Computed values

PBEsol predicts that PtCuGa4 in P4/mmm, no. 123 has a magnetic moment per atom of 0.00 μB per atom.
r2SCAN predicts that Ag3HfTe4 in P-43m, no. 215 has a volume per atom of 33.4 Å³ per atom.
r2SCAN+rVV10 gives LiTiO2 in I41/amd a Drude plasma frequency for E ∥ a of 3.26 eV, a b-axis plasma frequency of 3.26 eV, an ωp (E ∥ c) of 1.80 eV and a maximum plasma frequency over all directions of 3.26 eV.
r2SCAN+rVV10 predicts that Ag2CdSnTe3S in Cm, no. 8 has a bulk modulus B0 of 46 GPa.
r2SCAN predicts that perovskite PrRuO3 (remark: 4f moments left out) has a magnetic moment per atom of 0.00 μB per atom.
r2SCAN+U predicts that TiSnO4 in P-421m, no. 113 has a bulk modulus B0 of 220 GPa.
AMSET without the carriers' screening of phonons (r2SCAN's bands fitted to HSE06's, with spin-orbit coupling) gives AgCuZnSiTe4 in I-4, no. 82 (temperature: 600, bands: hse06, carriers: holes, doping: 19) an AMSET hole drift mobility at T = 600 K of 86 cm² V⁻¹ s⁻¹, a second-best-axis μp at 600 K computed with AMSET of 81 cm² V⁻¹ s⁻¹, a polar optical phonon (POP) fraction of intrinsic hole scattering at 600 K of 91 %, a hole POP scattering rate at 600 K (undoped crystal) of 39.6 per ps, a μp from AMSET at 600 K and 10¹⁹ holes/cm³ of 59 cm² V⁻¹ s⁻¹ and a σ (p = 10¹⁹ cm⁻³, 600 K, AMSET) of 94 S/cm.
Boltzmann equation in r2SCAN gives PdS in P42/mmc, no. 131 (remark: without scattering by electrons) a ratio of κL in the most conductive direction to that in the least conductive at 300 K (Boltzmann transport, r²SCAN) of 1.27, a r2SCAN BTE phonon thermal conductivity κph in the direction of poorest heat conduction at 300 K of 35.67 W m-1 K-1 and an avg. lattice thermal conductivity (LTC) at 300 K with the r2SCAN meta-GGA of 42.0 W m-1 K-1.
r2SCAN predicts that Dy2Cr2C3 in C2/m, no. 12 has a second-highest principal plasma energy divided by the highest of 0.57, a solar absorptance of a flat surface of 53 %, a light transmittance τv of a layer of thickness 200 nm under daylight illumination of 0.00 %, a LSPR quality factor −ε′/ε″ (λ = 555 nm) of 0.00, a R(555 nm) of 40 % and a difference in %R between polarizations (λ = 555 nm) of 8 points.
r2SCAN+rVV10 predicts that a (0 0 1)-oriented surface of CoPd3Bi8 in P2/m, no. 10 (no spin) has a γ_surf of 0.85 J/m2.
r2SCAN+rVV10 gives a (1 1 0)-oriented surface of Rb2S3 in Cmc21, no. 36 a γ_surf of 0.27 J/m2.
r2SCAN+rVV10 predicts that CuSnIrS4 in P4122 has a volumetric mass density of 6.42 g/cc, a formation energy ΔEcp relative to the most competing phases of -73 meV per atom and a cohesive energy of 4.51 eV atom⁻¹.